SCAN+rVV10 predicts that C₁₄H₁₂F₁₂I₂N₂ (P1̄) (external pressure of 4 GPa) (remark: doubtful) has an average electron effective mass of 6.67 m0.
r²SCAN gives ZnGa₂SnO₆ (R3) (uniaxial strain ∥ [112̄0]: +2%) an average electron effective mass of 0.23 m0.
PBEsol gives a two-dimensional (2D) nanosheet of BiSb₃SeTe₅ (ε_yy = +4%, other strain components zero, y in-plane and ⊥ shortest lattice vector) an average electron effective mass of 0.10 m0.
r²SCAN predicts that HgMg₂Te₃ (Imm2) has an average electron effective mass of 0.16 m0.
rev-vdW-DF2 gives Ca₂SOCl₂ (C2) (remark: doubtful) an average electron effective mass of 0.71 m0.
r²SCAN+D4 predicts that C₁₀H₁₀F₆IN₂P (C2/m) has an average electron effective mass of 2.48 m0.
AK13 gives SrLuCuS₂Se (Cmcm) an average electron effective mass of 0.72 m0.
mTASK gives MgZn2F6 (P-31m) an average electron effective mass of 0.58 m0.
r²SCAN gives InAl7As7P (Cm) (at 2 GPa) (remark: doubtful) an average electron effective mass of 0.32 m0.
PBEsol gives BaAs₂O₆ (C2/c) an average electron effective mass of 0.47 m0.
revTPSS gives KAlSe2 (I4/mcm) (+2.4% biaxial strain in the (001) plane) an average electron effective mass of 0.23 m0.
r²SCAN+D3(BJ) predicts that Al2Se3S2 (Cm) (-1% uniaxial strain along [010]) has an average electron effective mass of 0.64 m0.
PBEsol predicts that YVO4 (I41/amd) (+1% biaxial strain in the (100) plane) has an average electron effective mass of 1.11 m0.
mBEEF gives ZnHg₂SSe₂ (Cmc2₁) an average electron effective mass of 0.04 m0.
GLLB-SC gives PbSnZnSe3 (P3m1) an average electron effective mass of 0.61 m0.
r²SCAN+D3(BJ) gives barium fluoride (BaF₂) (P6₃/mmc) (external pressure of 16 GPa) an average electron effective mass of 0.53 m0.
rVV10 gives C₁₈H₈S₄ (P2₁/c) an average electron effective mass of 2.06 m0.
PBEsol predicts that CdMnSe₂ (Cm) ((001) plane strained biaxially by -1.6%) has an average electron effective mass of 0.16 m0.
r²SCAN predicts that Pb₂Cd₂SnSe₅ (C2/m) has an average electron effective mass of 0.19 m0.
HSE06 predicts that ordered Cs₀.₅Rb₁.₅PdH₄ (P4̄) (external pressure of 2 GPa) has an average electron effective mass of 0.98 m0.
r²SCAN+rVV10 gives nickel selenite (NiSeO₃) (Pnma) ((001) plane strained biaxially by -1.5%) (remark: not the ground state; doubtful) an average electron effective mass of 2.29 m0.
r²SCAN predicts that Y₂C₃N₆ (C2/m) ((001) plane strained biaxially by -1.2%) has an average electron effective mass of 0.80 m0.
MN12-L predicts that B1 aluminum nitride (uniaxial strain ∥ [001]: +1.5%) has an average electron effective mass of 0.36 m0.
HSE06 predicts that CrInO4 (P-3m1) has an average electron effective mass of 2.90 m0.